DFT results

| Formula | Symmetry | Case | Method | Remark | Result | expt. |
|---|---|---|---|---|---|---|
| monoclinic InAl3As4 | Pc | - | PET-OMat-S+D3(BJ) (machine-learned potential) | - | volume per atom 24 Å^3/atom | - |
| rhombohedral Be3ZnTe3S | R3m | - | HSE06 hybrid DFT | - | calculated energy band gap 2.6 eV | - |
| tetragonal TiGe2 | I4/mmm | - | SCAN | doubtful: it includes the strain energy of another functional's geometry | formation energy -0.3 eV/atom | - |
| chalcopyrite ZnSiP2 | I-42d | -1.6% biaxial strain in the (110) plane | N12 | - | directional harmonic mean hole mass ⟨1/m_h*⟩⁻¹ 0.306 m_e; E_strained − E_unstrained 6.475 meV atom⁻¹; mean in-plane stress (negative in compression) -3.400 GPa | unstrained ZnSiP2 (I-42d): hole mass = 0.4 m_e |
| Pd8SbP2 | C2/m | -0.75% biaxial strain in the (100) plane | BEEF-vdW | - | DOS within ~0.4 eV of E_F 0.386 states/eV per atom | - |
| cubic CaSiO3 perovskite | - | under uniaxial strain of -3% in the [001] direction | LDA (VWN) | - | electron effective mass 0.40 m_e | - |
| Ta6NbMo5 | Immm | - | MACE-MPA-0 (machine-learned potential) | - | formation energy -0.2 eV/atom | - |
| tetragonal Ba2MgS2Br2 | I4/mmm | - | r2SCAN meta-GGA | - | volume per atom 29 Å^3/atom | - |
| trigonal Sn2TeS6 | P-31m | - | M08-HX | - | calculated energy band gap 3.4 eV | - |
| orthorhombic InSbTe3 | Cmc21 | - | HSE06+D3(BJ) | doubtful: it includes the strain energy of another functional's geometry | formation energy -0.2 eV/atom | - |
| hexagonal Cu2Ge3 | P63/mmc | using the Au2Ge3 cell parameters | PET-OMAD-S (machine-learned potential) | - | Voigt–Reuss–Hill shear modulus 12.18 GPa; VRH Young's modulus 32.39 GPa; C11 55.37 GPa; C12 20.44 GPa; C13 14.32 GPa; C33 77.57 GPa | - |
| tetragonal Ir6SnGe | I-42m | - | r2SCAN meta-GGA | - | DOS within ~0.4 eV of E_F 0.638 states/eV per atom | - |
| tetragonal Ta3Au5 | P4/mmm | - | SevenNet-0 (machine-learned potential) | - | volume per atom 18 Å^3/atom | - |
| orthorhombic BaPdRhGe2 | F222 | F222 atomic arrangement | MACE-MPA-0 (machine-learned potential) | - | Debye temperature from elastic constants 216.9 K | - |
| monoclinic C3H9ClSi | P21/m | under an applied pressure of 1 GPa | HSE06+D3 | - | electron effective mass 0.55 m_e | - |
| tetragonal MgCu2GeSe4 | I-42m | - | PET-MAD-S 1.6 (machine-learned potential) | - | C44 32.23 GPa; ν_H 0.333; isotropic aggregate V_P 4.242 km s⁻¹; polycrystalline transverse sound velocity 2.121 km s⁻¹; Debye temperature from elastic constants 250.2 K | - |